## monoclinic MnSn2O2Cl2 (C2/m), two-dimensional crystal, number of layers: 1
rVV10 results
remark: not the ground state
E_form: -1.33 eV/atom

## Si4CGe3 (I-42m)
DFT (r2SCAN) results
E_form: 0.10 eV/atom

## YRu2 (P63/mmc)
DFT (r2SCAN) results
E_form: -0.33 eV/atom

## triclinic Co2Ni3Pt5Cu6 (P1)
MACE-MPA-0 (machine-learned potential) results
E_form: -0.04 eV/atom

## monoclinic La3AlTl3Sn2 (Cm)
DFT-PBEsol results
E_form: -0.51 eV/atom

## monoclinic PtPdNi2SiGe3 (Pm)
DFT (r2SCAN) results
E_form: -0.40 eV/atom

## tetragonal Fe2Si (P4/mmm)
vdW-DF2 results
remark: doubtful: it includes the strain energy of another functional's geometry
E_form: 0.09 eV/atom
measured: Fe2Si (phase not stated): formation enthalpy -77.9 kJ/mol

## monoclinic Sr4CdCuP2As2 (Cm)
BEEF-vdW results
remark: doubtful: it includes the strain energy of another functional's geometry
E_form: -0.88 eV/atom